DFT results

crystal & space group & measured & functional & result \\
\hline
Ge2 I6 Pb1 & R-3m, rhombohedral & - & r2SCAN+rVV10 & density 5.47 g/cm³; energy above competing phases 12 meV/atom; cohesive energy 2.65 eV/atom \\
Pb2SnS4 & Pbam & - & r²SCAN & magnetic moment 0.00 μB per atom \\
α-AgSbS2 & C2/c, monoclinic & band gap 1.7 eV (miargyrite) & HSE & computed band gap 1.99 eV \\
Ba2Cu2ThS5 & C2/m & - & r²SCAN & density 5.49 g/cm³; energy above competing phases -48 meV/atom; cohesive energy 5.06 eV/atom \\
As3 Eu4 F2 Li3 & R3m, rhombohedral & - & r²SCAN & shear modulus 35.2 GPa; Young's modulus 85 GPa \\
Li1 Na1 S1 & P4/nmm, tetragonal & - & GGA-PBE & density 1.93 g/cm³; energy above competing phases -6 meV/atom; cohesive energy 3.14 eV/atom \\
Hg1 La1 Mg2 & Fm-3m, cubic & - & r²SCAN & volume 24.1 Å³ per atom \\
Ir2 Rb1 Si2 & I4/mmm, tetragonal & - & r²SCAN & formation energy -0.51 eV per atom \\